* ZrN, film, in (10-10) orientation,, roughly 8 Å in thickness, outermost Zr sites occupied by Ta: DFT-PBE work function 3.78 eV
* ThWB4 (space group Cmmm): PET-MAD-S 1.6 (machine-learned potential) volume 11.2 Å³ per atom
* GeSi2C2Sn (space group #156), (11-20) surface plane, t_film = 7.1 Å: DFT-PBEsol ionization potential 4.40 eV
* ordered Sc0.5Ga0.5N (space group #156), (11-20) surface plane, t_film = 5.0 Å: DFT-r2SCAN ionization potential 4.55 eV